Task: estimate the r2SCAN result for Ta diffusion along the (11-23)[1-100] symmetric tilt grain boundary in hcp Ru (remark: this method missed its lab check).
Answer: segregation energy from its most stable site in bulk Ru (negative if bound) -0.84 eV